{"compound": "BaSrTiSnO6", "space_group": "Pmmm", "method": "DFT (PBEsol)", "cell volume per atom [Å^3/atom]": 13.0}
{"compound": "KIn2Ga2", "space_group": "I4/mmm", "method": "PET-OMAD-S (machine-learned potential)", "cell volume per atom [Å^3/atom]": 24.9}